- hcp Ru (112̄1)[11̄00] symmetric tilt grain boundary containing C, Γ = 1/0.84 atoms/nm²: r²SCAN (remark: not checked against measurements; the host has moments that may be an artifact) free-surface segregation energy from an interstitial site in bulk Ru (negative if bound) (solute left where the cleavage finds it) -1.64 eV
- carbon segregated at the Ru(0001)∥N-terminated WC-type TaN(0001) coincidence interface, 1 solute per 1.01 nm², 16:13 surface unit cell match, twist angle 13.9°, TaN strain 2.2% and 2.2%: r²SCAN (remark: not checked against measurements; an idealized interface, with no sites tried inside the TaN; the fracture surfaces are metastable) free-surface segregation energy from an interstitial site in bulk Ru (negative if bound) (solute on the TaN fracture surface) -0.38 eV